r2SCAN meta-GGA predicts that TaIrSi [Pnma] has a ρ of 15.14 g/cm³, an energy relative to competing phases of -172 meV per atom, an atomization energy per atom of 7.46 eV per atom and an electronic density of states at the Fermi level N(EF) of 0.17 per eV per atom.
r2SCAN meta-GGA gives LiSiBO4 [I-4] a ρ of 2.77 g/cm³ and an energy relative to competing phases of -6 meV per atom.
r2SCAN meta-GGA predicts that SrAg3As2 [C2/m] has a ρ of 7.22 g/cm³, an energy relative to competing phases of 29 meV per atom, an atomization energy per atom of 3.13 eV per atom and an electronic density of states at the Fermi level N(EF) of 0.22 per eV per atom.
revTPSS gives Fe5Al4Si [P4/mmm] a ρ of 6.16 g/cm³ and an electronic density of states at the Fermi level N(EF) of 0.88 per eV per atom.
r²SCAN+U gives Cu2VO5 [P21/c] a ρ of 4.08 g/cm³ and an energy relative to competing phases of 93 meV per atom.
r2SCAN meta-GGA gives MnCo3Ga4 [P4/mmm] a ρ of 8.70 g/cm³, an energy relative to competing phases of 39 meV per atom, an atomization energy per atom of 3.78 eV per atom and an electronic density of states at the Fermi level N(EF) of 0.36 per eV per atom.
r²SCAN+rVV10 gives Ti4NbTe8 [Cm] a ρ of 6.45 g/cm³, an energy relative to competing phases of 16 meV per atom, an atomization energy per atom of 4.37 eV per atom and an electronic density of states at the Fermi level N(EF) of 0.33 per eV per atom.
r2SCAN meta-GGA predicts that Fe6GaSi [P4/mmm] has a ρ of 7.65 g/cm³, an energy relative to competing phases of 35 meV per atom, an atomization energy per atom of 4.57 eV per atom and an electronic density of states at the Fermi level N(EF) of 0.59 per eV per atom.
r2SCAN meta-GGA gives CaRuO4 [P-1] a ρ of 4.45 g/cm³, an energy relative to competing phases of 14 meV per atom and an atomization energy per atom of 5.10 eV per atom.
r2SCAN meta-GGA gives Fe3GaSi2 [P-3m1] a ρ of 7.66 g/cm³, an energy relative to competing phases of 105 meV per atom, an atomization energy per atom of 4.48 eV per atom and an electronic density of states at the Fermi level N(EF) of 0.37 per eV per atom.
r²SCAN+rVV10 predicts that BaSr4O5 [C2/m] has a ρ of 5.31 g/cm³, an energy relative to competing phases of 17 meV per atom and an atomization energy per atom of 5.41 eV per atom.
r2SCAN meta-GGA predicts that LiGdZn2Ge2 [P6_3/mmc] has a ρ of 6.82 g/cm³, an energy relative to competing phases of 19 meV per atom, an atomization energy per atom of 3.22 eV per atom and an electronic density of states at the Fermi level N(EF) of 0.20 per eV per atom.
vdW-DF-cx gives Cu2Te3 [C2/m] a ρ of 7.51 g/cm³, an energy relative to competing phases of 31 meV per atom and an electronic density of states at the Fermi level N(EF) of 0.42 per eV per atom.
r²SCAN+rVV10 predicts that SrGa2Ge2O8 [P2_1/c] has a ρ of 4.40 g/cm³, an energy relative to competing phases of 12 meV per atom and an atomization energy per atom of 5.24 eV per atom.
r2SCAN meta-GGA gives Zr2CdZn2 [P4/mbm] a ρ of 7.49 g/cm³, an energy relative to competing phases of -11 meV per atom, an atomization energy per atom of 3.37 eV per atom and an electronic density of states at the Fermi level N(EF) of 0.40 per eV per atom.
r2SCAN meta-GGA predicts that MnCo3Si4 [R3] has a ρ of 6.61 g/cm³, an energy relative to competing phases of 32 meV per atom, an atomization energy per atom of 4.93 eV per atom and an electronic density of states at the Fermi level N(EF) of 0.07 per eV per atom.
r2SCAN meta-GGA predicts that Ca2FePdO6 [P21/c] has a ρ of 5.11 g/cm³, an energy relative to competing phases of 38 meV per atom and an atomization energy per atom of 4.94 eV per atom.
r2SCAN meta-GGA predicts that Ti4Co4Ge7 [I4/mmm] has a ρ of 7.55 g/cm³, an energy relative to competing phases of 16 meV per atom, an atomization energy per atom of 4.76 eV per atom and an electronic density of states at the Fermi level N(EF) of 0.56 per eV per atom.
r2SCAN meta-GGA gives ReMnRh6 [P4/mmm] a ρ of 12.87 g/cm³, an energy relative to competing phases of 2 meV per atom, an atomization energy per atom of 5.62 eV per atom and an electronic density of states at the Fermi level N(EF) of 0.74 per eV per atom.
r2SCAN meta-GGA predicts that AgAl4 [R-3m] has a ρ of 4.43 g/cm³, an energy relative to competing phases of 10 meV per atom, an atomization energy per atom of 3.45 eV per atom and an electronic density of states at the Fermi level N(EF) of 0.30 per eV per atom.
r2SCAN meta-GGA predicts that AgCuI2 [I-42d] has a ρ of 5.67 g/cm³, an energy relative to competing phases of 16 meV per atom and an atomization energy per atom of 2.57 eV per atom.
r2SCAN meta-GGA predicts that ZrIn3 [I4/mmm] has a ρ of 8.08 g/cm³, an energy relative to competing phases of -8 meV per atom, an atomization energy per atom of 3.55 eV per atom and an electronic density of states at the Fermi level N(EF) of 0.32 per eV per atom.
r2SCAN meta-GGA predicts that Y3N2 [R-3m] has a ρ of 5.29 g/cm³, an energy relative to competing phases of 31 meV per atom, an atomization energy per atom of 5.92 eV per atom and an electronic density of states at the Fermi level N(EF) of 0.40 per eV per atom.
r2SCAN meta-GGA gives ZrPd15In4 [P4/mmm] a ρ of 11.13 g/cm³, an energy relative to competing phases of 19 meV per atom, an atomization energy per atom of 4.40 eV per atom and an electronic density of states at the Fermi level N(EF) of 0.59 per eV per atom.